Calculated properties

Q: What does r²SCAN give for molybdenum diffusion by exchange with a vacancy in copper dialuminide in I4/mcm (on Al's site, paired with a vacancy of Al) (remark: this method missed its lab check)?
A: The Q at fixed vacancy concentration is 0.96 eV.

Q: What does optB86b-vdW on r2SCAN geometries give for Pt migration by the vacancy mechanism in TiN in Fm-3m (on N's site, paired with a vacancy of N) (remark: the same calculation in r2SCAN missed its lab check)?
A: The Q at fixed vacancy concentration is 3.37 eV.